Simulation summary

Q: What does r²SCAN+rVV10 give for one NH3 molecule on free-standing monolayer 1H-MoS2 with a vacancy of one Mo and all its six S neighbours (at the top of the permeation barrier) (remark: the gas bonds to the opening on its way, and may stay there; the molecule can also react with the sheet)?
A: The adsorbate harmonic frequency with the sheet frozen (7th highest mode) is 541 cm⁻¹, the adsorbate harmonic frequency with the sheet frozen (8th highest mode) is 521 cm⁻¹, the adsorbate harmonic frequency with the sheet frozen (9th highest mode) is 310 cm⁻¹, the adsorbate harmonic frequency with the sheet frozen (10th highest mode) is 213 cm⁻¹, the adsorbate harmonic frequency with the sheet frozen (11th highest mode) is 116 cm⁻¹ and the imaginary wavenumber of the unstable mode along the path with the membrane kept stationary is 177 cm⁻¹.

Task: estimate the r²SCAN+rVV10 result for one F atom on free-standing monolayer h-BN with a four-atom hole (one N and its three neighbours) (at the transition state for passing through) (remark: bonds of the sheet break open).
Answer: highest harmonic vibrational frequency of the guest (sheet fixed) 842 cm⁻¹ and 2nd highest harmonic normal-mode frequency of the guest with all host atoms fixed 481 cm⁻¹

Q: What does r²SCAN+rVV10 give for one S atom on an unsupported h-BN monolayer with a 21.8° misorientation tilt boundary of five- and seven-membered rings bearing B–B bonds (where it lands from above, the relaxed defect's two sides differing and one being called the upper)?
A: The highest harmonic vibrational frequency of the guest (sheet fixed) is 453 cm⁻¹, the 2nd highest harmonic normal-mode frequency of the guest with all host atoms fixed is 344 cm⁻¹ and the 3rd highest harmonic vibrational frequency of the guest (sheet fixed) is 217 cm⁻¹.

Task: estimate the r²SCAN+rVV10 result for an isolated N atom on free-standing graphene containing a 21.8° tilt GB composed of five- and seven-membered rings (at the top of the permeation barrier) (remark: bonds of the sheet break open).
Answer: highest harmonic vibrational frequency of the guest (sheet fixed) 1475 cm⁻¹, 2nd highest harmonic normal-mode frequency of the guest with all host atoms fixed 805 cm⁻¹ and 3rd highest harmonic vibrational frequency of the guest (sheet fixed) 123 cm⁻¹

Task: estimate the r²SCAN+rVV10 result for an isolated Cl atom on unsupported monolayer WSe2 (1H phase) with one upper-surface Se vacancy (from-above landing site).
Answer: highest harmonic vibrational frequency of the guest (sheet fixed) 266 cm⁻¹, 2nd highest harmonic normal-mode frequency of the guest with all host atoms fixed 217 cm⁻¹ and 3rd highest harmonic vibrational frequency of the guest (sheet fixed) 191 cm⁻¹

Q: What does r²SCAN+rVV10 give for one C atom on free-standing pristine monolayer 1H-MoS2 (where it lands)?
A: The highest harmonic vibrational frequency of the guest (sheet fixed) is 713 cm⁻¹, the 2nd highest harmonic normal-mode frequency of the guest with all host atoms fixed is 707 cm⁻¹ and the 3rd highest harmonic vibrational frequency of the guest (sheet fixed) is 655 cm⁻¹.